First-principles data

Q: What does HSE06-D3(BJ)//r2SCAN+rVV10 give for the reaction O-H* + AlEt3 → O-AlEt2* + C2H6 (AlEt3 = triethylaluminium) at a full inhibitor layer of (dimethylamino)trimethylsilane (bound by SiMe3(NMe2) + H* → SiC3H9* + C2H7N; 2.8 per nm²) on non-crystalline SiO₂ with 4.1 surface OH groups per square nanometer (supercell area of 1.45 nm²) (remark: not checked against measurements; one patch of a glass that a learned potential made; the slab has a lower form)?
A: The transition-state energy (relative to the separated reactants) is 1.03 eV, the activation barrier (from the adsorbed state) is 1.78 eV, the shift of the transition-state energy by the inhibitor (inhibited less uninhibited surface, each at its best site) is 2.04 eV, the reaction energy (from the separated reactants to the adsorbed products) is -2.09 eV and the reaction energy (from the separated reactants to the separated products) is -1.94 eV.

Task: estimate the ωB97M-V//r2SCAN+rVV10 result for the reaction O-H* + WF6 → O-WF5* + HF on amorphous Al2O3 with 7.2 OH per nm² (1.11 nm² cell) (remark: r2SCAN+rVV10 missed its lab check on barriers; a higher saddle may lie on the way; one patch of a glass that a learned potential made; other bonds change too; the slab has a lower form).
Answer: transition-state energy (relative to the separated reactants) -0.66 eV